Simulation summary

| Crystal | System | Method | Remark | Kinetic isotope effect on the reverse rate constant, k$_{H}$/k$_{D}$, at 125 °C | Kinetic isotope effect on the reverse rate constant, k$_{H}$/k$_{D}$, at 400 °C |
|---|---|---|---|---|---|
| Si₂Ge≡Ge• centre near the SiO$_{2}$/relaxed Si$_{0.75}$Ge$_{0.25}$(001) interface | 1.4 Å into the Si0.75Ge0.25 from interface 1, total charge 0, reaction: Ge• + H2O → Ge-OH + H | r²SCAN + harmonic transition-state theory | one path at one site in one model; the released atom ends up bonded, not free; more than one step, with one saddle converged; the products have a lower arrangement; only H's modes are counted; no tunnelling; not checked against measurements | 2.4 | 1.8 |